Computed values

- Fe2OF3 (space group Cmcm), +0.5% (001) biaxial strain: DFT (PBE) (remark: not the ground state; doubtful) electronic DOS in a window of about ±0.4 eV centered on the Fermi energy 0.681 states/eV per atom, spin polarization near E_F -82.85 %
- Lu2Bi2AsCl (space group P3m1), P = 4 GPa: r2SCAN+D3(BJ) lattice parameter along the a axis 3.728 Å, c-axis length 25.62 Å, crystal density 9.458 g/cm3, nearest-neighbor distance averaged over all atoms 2.895 Å, shortest bond length from Bi to its first coordination sphere 2.790 Å, longest Bi bond length in the first coordination shell 3.728 Å
- ordered Si0.75Ge0.25O2 (space group Pmmm): DFT (PBEsol) formation energy from the elements -2.54 eV/atom
- MgAlPO5 (space group P2_1/c): DFT (PBEsol) volume 12.5 A^3/atom